{"formula": "SnLa2O4", "sg": "P212121", "xc": "r2SCAN+rVV10", "ΔEf [eV per atom]": -3.02}
{"formula": "ScC3N5", "sg": "Imm2", "xc": "r2SCAN+rVV10", "ΔEf [eV per atom]": -0.31}
{"formula": "Zr2OSe3", "sg": "C2/m", "xc": "r2SCAN+rVV10", "ΔEf [eV per atom]": -2.04}
{"formula": "TaCo7O12", "sg": "P1", "xc": "r2SCAN+U", "ΔEf [eV per atom]": -1.49}
{"formula": "Cu3ZrO5", "sg": "P-1", "xc": "DFT-r2SCAN", "ΔEf [eV per atom]": -1.56}
{"formula": "Co13O16", "sg": "R-3m", "xc": "r2SCAN+U", "ΔEf [eV per atom]": -1.15}
{"formula": "KTmAgO2", "sg": "R-3m", "xc": "DFT-r2SCAN", "ΔEf [eV per atom]": -2.18}
{"formula": "TiGeRuO6", "sg": "C2221", "xc": "DFT-r2SCAN", "ΔEf [eV per atom]": -1.90}
{"formula": "NdCaLiF6", "sg": "P3", "xc": "r2SCAN0", "ΔEf [eV per atom]": -4.17}
{"formula": "Mo2SnO7", "sg": "P2/c", "xc": "r2SCAN+rVV10", "ΔEf [eV per atom]": -1.98}
{"formula": "FeCrO3", "sg": "R-3", "xc": "r2SCAN+U", "ΔEf [eV per atom]": -1.95}
{"formula": "Al3Er2N5", "sg": "R-3m", "xc": "DFT-r2SCAN", "ΔEf [eV per atom]": -1.44}
{"formula": "LuLa3O6", "sg": "C2/m", "xc": "DFT-r2SCAN", "ΔEf [eV per atom]": -3.68}
{"formula": "Ca3Mo9P4", "sg": "P63/mmc", "xc": "DFT-r2SCAN", "ΔEf [eV per atom]": -0.46}
{"formula": "Ru5B2", "sg": "Cm", "xc": "DFT-r2SCAN", "ΔEf [eV per atom]": -0.14}
{"formula": "WLaO5", "sg": "P-1", "xc": "r2SCAN+rVV10", "ΔEf [eV per atom]": -2.80}
{"formula": "CrBiBPTe6", "sg": "P1", "xc": "r2SCAN+rVV10", "ΔEf [eV per atom]": -0.18}
{"formula": "Np2NaK3O6", "sg": "C2/m", "xc": "DFT-r2SCAN", "ΔEf [eV per atom]": -2.65}
{"formula": "NiSrF6", "sg": "P42/mcm", "xc": "DFT-r2SCAN", "ΔEf [eV per atom]": -2.69}
{"formula": "La5Ge8", "sg": "Fdd2", "xc": "DFT-HSE06", "ΔEf [eV per atom]": -0.88}
{"formula": "AlHfC", "sg": "P63mc", "xc": "DFT-r2SCAN", "ΔEf [eV per atom]": -0.43}
{"formula": "AlInNiO4", "sg": "Imma", "xc": "r2SCAN+U", "ΔEf [eV per atom]": -2.23}
{"formula": "BiAcOF4", "sg": "P3m1", "xc": "DFT-r2SCAN", "ΔEf [eV per atom]": -3.28}
{"formula": "TiPb3O4", "sg": "Pm", "xc": "r2SCAN+U+rVV10", "ΔEf [eV per atom]": -1.90}